First-principles data

Task: estimate the r2SCAN result for the ZnCdMg₂S₄ (010) surface (space group Pmn2₁, No. 31).
Answer: ionization energy 6.7 eV